Simulation summary

- LaYSc$_{8}$Ni$_{10}$ (#139): MACE-MPA-0 (machine-learned potential) volume per atom 16.9 Å3/atom
- Ga4P3Sb (Cm), (010) surface, 7.9 Å film: SevenNet-l3i5 (machine-learned potential) surface energy γ 0.57 J/m^2
- Rb2TeCl6 (I4/m), (101) surface, 11.8 Å film: DFT-HSE06 VBM depth below vacuum 6.70 eV
- ZrTi$_{2}$TaGe$_{2}$ (#99): WC density of states within about 0.4 eV of the Fermi energy 0.710 states/eV per atom
- BaCaAu$_{2}$ (110) (#123), 8.0 Å thin film: r2SCAN+D4 density of states within about 0.2 eV of the Fermi energy 0.699 states/eV per atom
- Sc$_{2}$Ni$_{2}$Zn, slab cut parallel to the (010) plane, approximately 8 Å thick, indexed in the ordered unit cell, with Pt on the outermost Ni sites: optPBE-vdW magnetization M 0.00 μB per atom
- Zn2OSe (I-42d), (110) surface, 5.4 Å film: SG4 conduction band minimum below the vacuum level 4.02 eV
- Pb$_{3}$Sn$_{3}$S$_{2}$Se$_{4}$ (#164): PET-OMAD-S (machine-learned potential) K$_{0}$ 52 GPa
- MgPdAuZn5 (C2/m): DFT-PBEsol enthalpy of formation -0.26 eV per atom
- Cs$_{2}$PoBr$_{6}$ (#225), In$_\text{Po}$, 1/4 substitution: DFT-r2SCAN unit-cell parameter a 11.09 angstrom, average nearest-neighbor distance at the 6-coordinate dopant site 2.689 angstrom, atomic volume change ΔΩ/Ω$_{0}$ -1.760 %
- KNa7O4 (P3m1): DFT-HSE06 volume per atom 20.5 Å3/atom
- SrCuP (#187): DFT-r2SCAN calculated electronic band gap 0.00 eV
- CrFeCoGa (#216): PBEsol+DMFT largest paramagnetic-state d-shell local moment at long times 1.559 μB, maximum instantaneous local moment of a d shell 2.441 μB, quasiparticle mass enhancement 1/Z 2.530
- Pb$_{6}$Sn$_{2}$S$_{7}$Se (#47), Cu$_\text{Sn}$, 1/4 substitution: SevenNet-0 (machine-learned potential) (remark: doubtful: the cell's symmetry or starting geometry may have kept it from a lower structure) substitution energy 1.08 eV
- Mo$_{4}$As$_{3}$P (#6), Sb$_\text{As}$ (site 1 of 3), 1/12 substitution: DFT-PBEsol density of states within about 0.4 eV of the Fermi energy 0.641 states/eV per atom
- Zr5NiZn4 (P4/mmm), (110) surface, 9.2 Å film: DFT-HSE06 density of states within about 0.2 eV of the Fermi energy 0.694 states/eV per atom